Calculated properties

crystal & symmetry & system & observed & method & remark & result \\
\hline
α-quartz SiO2 & P3221 & (0001) surface, 7.4 Å film & SiO2 (amorphous): ionisation energy = 9.4 eV & PBE+D3(BJ) & - & ionization potential 8.53 eV \\
SnGeSe2 & P4/mmm & - & - & DFT (LDA) & - & average volume per atom 23.3 Å³/atom \\
Ga2In2As3Sb & Pmm2 & - & - & DFT-PBEsol & - & volumetric mass density 5.535 g/cm^3; average nearest-neighbor distance 2.537 Å; cell length a 4.214 Å; unit-cell parameter b 8.473 Å; cell parameter along the c axis 6.013 Å; average nearest-neighbor distance around In (CN = 4) 2.663 Å \\
hcp technetium & - & (101̄0) facet, 4.7 Å thick layer & Tc (P63/mmc): work function = 4.88 eV (polycrystal) & DFT-PBE & - & electron work function 4.55 eV \\
SrCu₄As₂ & R3̄m & Se on the As site, 1 of 8 replaced & - & DFT-PBE & - & near-Fermi-level density of states (DOS, window half-width ≈ 0.4 eV) 0.221 states/eV per atom \\
fluorite-type Al₂Cu & - & (1 1 1) facet, 13.2 Å thick layer & - & DFT (LDA) & - & electron work function 4.37 eV \\
Ru₃Pt & Imm2 & (1 0 0) facet, 6.8 Å thick layer & - & DFT (r2SCAN) & - & electron work function 4.85 eV \\
Si3C2Ge & Imm2 & (100) surface, 9.6 Å film & - & DFT (LDA) & doubtful: it includes the strain energy of another functional's geometry & surface formation energy 1.62 J/m^2 \\
N-phase sodium niobium oxide & - & (112̄0) facet, 5.5 Å thick layer & - & PET-MAD-S 1.6 (machine-learned potential) & - & surface formation energy 0.85 J/m^2 \\
FeMoSi₂ & P2₁ & (0 0 1) facet, 9.4 Å thick layer & - & DFT-PBEsol & - & surface formation energy 2.69 J/m^2 \\
CoB (cobalt monoboride) & Pnma & (1 0 0) facet, 7.6 Å thick layer & - & DFT-PBEsol & - & near-Fermi-level density of states (DOS, window half-width ≈ 0.2 eV) 0.695 states/eV per atom \\
NaZnAs & P4/nmm & (1 0 0) facet, 8.2 Å thick layer & - & PET-OMAD-S+D3(BJ) (machine-learned potential) & - & surface formation energy 0.91 J/m^2 \\
Mg₃ZnCd₂O₆ & Pm & - & - & DFT (r2SCAN) & - & E_f -2.09 eV atom⁻¹ \\
Ru7B3 & P63mc & C substituting for B, 8.33% C & - & DFT-PBEsol & - & near-Fermi-level density of states (DOS, window half-width ≈ 0.4 eV) 0.852 states/eV per atom \\
Ba3HfTi2O9 & Pmm2 & K substituting for Ba (site 1 of 2), 1 in 6 & - & DFT-PBE & doubtful: the moment doesn't fit the electron count, so bands are partly filled on this k-mesh & total spin moment per cell 0.627 μ_B; largest local magnetic moment (spin contribution) 0.093 μ_B \\
MgCd₂ZnS₄ & P3m1 & biaxially strained by +0.5% in the (0001) plane & - & HSE06@PBE & - & computed largest E_g near the Fermi energy 2.635 eV; computed HOMO-LUMO energy gap ΔE_HL 2.635 eV \\
Ga3Al5P8 & P3m1 & - & - & DFT-PBEsol & - & cell length a 7.705 Å; cell parameter along the c axis 6.332 Å \\
cubic aluminium phosphide & - & - & bulk modulus = 95 GPa & DFT-PBE & - & bulk elastic modulus 83 GPa \\
MgS & P63mc & - & - & HSE06@PBE & - & computed minimum direct band gap 4.642 eV \\
In₃PSbAs & Pmm2 & - & - & DFT (r2SCAN) & - & mixing enthalpy with respect to Pmm2 In₃PAs₂ and Pmm2 In₃PSb₂ 3.856 meV per atom \\
MgCoGeO₄ & Imma & neutral Ge vacancy defect, calculated in a cell of 28 atoms & - & DFT-PBEsol & - & computed largest E_g near the Fermi energy 0.311 eV; computed HOMO-LUMO energy gap ΔE_HL 0.130 eV \\
LiNbO₃ (LN) & C2/c & - & LiNbO3 (point group 3m, R3c): density = 4.7 g/cm³ (single crystal) & DFT (r2SCAN) & - & cell length a 5.592 Å; unit-cell parameter b 8.768 Å; cell parameter along the c axis 9.817 Å; volumetric mass density 4.088 g/cm^3; average nearest-neighbor distance 1.937 Å; β (conventional cell) 93.43 ° \\
SrMgHfTiO₆ & Pmm2 & - & - & SevenNet-l3i5 (machine-learned potential) & - & average volume per atom 13.6 Å³/atom \\
K2HgO2 & I4/mmm & (110) surface, 8.3 Å film & - & TPSS & - & CBM depth below vacuum 1.63 eV \\